DFT results

Y4NbV3Si4 [I-42m] by SevenNet-l3i5 (machine-learned potential) (remark: without LO-TO splitting) → highest Γ-point phonon frequency 340 cm^-1
GaInPSb [R3m], lattice parameters set to InGaAsSb values by PET-MAD-S 1.6 (machine-learned potential) → lowest optical phonon frequency at Γ (imaginary shown as negative) 36.11 cm^-1